NiFe (space group C2/m), (001) surface, 8.5 Å film; r2SCAN (remark: doubtful: it includes the strain energy of another functional's geometry); surface energy per unit area 2.45 J m⁻²